Computed values

| formula | symmetry | system | theory | remark | highest phonon wavenumber at q = 0 (without LO–TO splitting) [cm^-1] |
|---|---|---|---|---|---|
| W3Te4 | P6_3/m, hexagonal | lattice fixed to that of Nb3Te4 | PET-MAD-S 1.6 (machine-learned potential) | without LO-TO splitting | 210 |